DFT results

r²SCAN gives Be_Ti substitutional defect in amorphous TiN (mean over sites) (remark: not checked against measurements; a learned potential made the glass; only 2 sites gave a value; sites were chosen for an easy hop of the host's atom) a binding energy to a neighbouring Ti vacancy (positive if they attract) of -0.13 eV.
r²SCAN predicts that Bi_Ti substitutional defect in amorphous TiN (mean over sites) (remark: not checked against measurements; a learned potential made the glass; some hops differ from the host atom's; only 1 site gave a value; sites were chosen for an easy hop of the host's atom) has a binding energy to a neighbouring Ti vacancy (positive if they attract) of 0.88 eV and an activation energy of the vacancy hop relative to Ti's own (barrier difference less binding) of -1.84 eV.
PBEsol on r²SCAN geometries gives Ta on Ti's site in amorphous Ti38B25N37 (mean over sites) (remark: not checked against measurements; a learned potential made the glass; sites were chosen for an easy hop of the host's atom) a binding energy to a neighbouring Ti vacancy (positive if they attract) of 0.12 eV, a barrier to hop into a neighbouring Ti vacancy of 1.76 eV and an activation energy of the vacancy hop relative to Ti's own (barrier difference less binding) of 0.40 eV.
PBEsol on r²SCAN geometries gives Mg_Ti substitutional defect in amorphous Ru50Ti50 (mean over sites) (remark: not checked against measurements; a learned potential made the glass; only 1 site gave a value; sites were chosen for an easy hop of the host's atom) a binding energy to a neighbouring Ti vacancy (positive if they attract) of -0.02 eV and a barrier to hop into a neighbouring Ti vacancy of 0.38 eV.